First-principles data

Crystal & Space group & System & Functional & Result \\
\hline
Cd₅ZnS₅Se & P2 & - & r²SCAN+D3(BJ)-ATM & formation energy from the elements -0.85 eV atom⁻¹ \\
Mg3Pd2In & P4/mmm & (110) surface, 4.4 Å film & r2SCAN meta-GGA & E_vac − E_F 3.97 eV \\
NiPd₄Fe₃ & C2/m & Co_{Fe} (next to 4 Fe and 8 Pd), 1 of 12 replaced & r2SCAN meta-GGA & a 5.406 Å; cell length b 5.407 Å; lattice parameter c 7.852 Å; ⟨d_NN⟩ (dopant site, 12-fold coordination) 2.670 Å; relative variation of the volume per atom -0.215 % \\
Ca₃GeN₃ & R-3 & V_{N}×, simulation box of 28 atoms & HSE06 hybrid DFT & maximum change in position of a host atom 0.315 Å \\